DFT results

a-GeAsSe (atomic ratio Ge:As:Se = 38:31:31) / r2SCAN+rVV10 (remark: a learned potential made the glass) / vibrational specific heat (harmonic, T = 100 K) 0.221 kJ/(kg K) / vibrational specific heat (harmonic, T = 150 K) 0.270 kJ/(kg K) / vibrational specific heat (harmonic, T = 200 K) 0.293 kJ/(kg K) / vibrational specific heat (harmonic, T = 250 K) 0.306 kJ/(kg K) / vibrational specific heat (harmonic, T = 300 K) 0.313 kJ/(kg K) / vibrational specific heat (harmonic, T = 400 K) 0.321 kJ/(kg K)